Simulation summary

According to r2SCAN meta-GGA, argon trapped by the nitrogen vacancy in cubic zirconium nitride (space group Fm-3m) (Ar coordinated by 6 Zr and 12 N) (remark: not checked against measurements; the small cell strains the interstitial, raising its energy) has a binding energy of interstitial argon to the vacancy excluding ZPE (positive for attraction) of 4.34 eV and a binding energy E_b between the vacancy and the Ar interstitial (zero-point vibrations included, positive if binding is favourable) of 4.36 eV.
According to RPBE on rescaled r²SCAN geometries, argon trapped by the titanium vacancy in tetragonal titanium aluminide (space group P4/mmm) (Ar coordinated by 4 Ti and 8 Al) (remark: not checked against measurements; run without spin, though r2SCAN would give the crystal moments) has a binding energy of interstitial argon to the vacancy excluding ZPE (positive for attraction) of 4.14 eV and a zero-point-corrected vacancy binding energy E_bind of interstitial Ar (ZPE from r2SCAN, positive when binding is favorable) of 4.17 eV.